Computed values

Ga4Se3S (P63mc), -1.2% uniaxial strain along [1-100] by DFT-LDA → computed E_gap 0.97 eV